Simulation summary

crystal & symmetry & method & remark & result & expt. \\
\hline
Rb$_{3}$AgF$_{4}$ & Immm & PET-MAD-S 1.6 (machine-learned potential) & - & shear modulus (Hill average) 7.17 GPa; Young's modulus (Hill average) 19.95 GPa; highest zone-centre vibration of the computed cell 327.9 cm⁻¹; Poisson's ratio (Hill average) 0.392; longitudinal speed of sound in a polycrystal 3.015 km/s; transverse speed of sound in a polycrystal 1.273 km/s & - \\
In$_{2}$GaAl$_{3}$Sb$_{6}$ & P$\bar{4}$m2 & DFT-r2SCAN & - & formation energy -0.24 eV per atom & - \\
K2PtCl6-type Rb$_{2}$TiCl$_{6}$ & - & DFT-r2SCAN & - & density 2.883 g/cm³; mean distance to the nearest neighbour 2.613 Å; lattice constant a 9.980 Å; mean distance from the Ti site to its 6 nearest neighbours 2.351 Å & density = 2.92 g/cm³ (298 K), a = 9.94 Å (K2PtCl6 type (J1_1)) \\
La$_{2}$PTe & R$\bar{3}$m & DFT (LDA) & - & density of states within about 0.2 eV of the Fermi level 0.385 states/eV per atom; mean Fermi velocity 6.020 10⁵ m/s & - \\
Y2ZnAl & Imm2 & PET-OMAD-S (machine-learned potential) & - & volume 22.3 Å³ per atom & - \\
Ta$_{4}$Mo & P$\bar{1}$ & DFT-PBEsol & - & calculated band gap 0.00 eV & - \\
Nb$_{2}$CuSn & P4/mmm & DFT-r2SCAN & - & resistivity times mean free path, ρλ (along c) 13.40 10⁻¹⁶ Ω m² & - \\
Ta$_{4}$ZrNbC$_{2}$N$_{4}$ & Cm & rMS-RPBEl & doubtful: it includes the strain energy of another functional's geometry & energy of mixing from Ta2NbCN2 and Ta2ZrCN2 in the Pm structure 1.992 meV/atom & - \\